DFT results

With DFT (r2SCAN), we obtain for SiAs (Fd-3m) a formation energy per atom of 0.12 eV/atom.
Calculations on ScIn3O6 (P-1) with DFT (r2SCAN) yield a formation energy per atom of -2.34 eV/atom.
Calculations on Mn2WO7 (P21/c) with r2SCAN+U+rVV10 yield a formation energy per atom of -1.90 eV/atom.
With DFT (r2SCAN), we obtain for Ir2SiO6 (P21) a formation energy per atom of -1.55 eV/atom.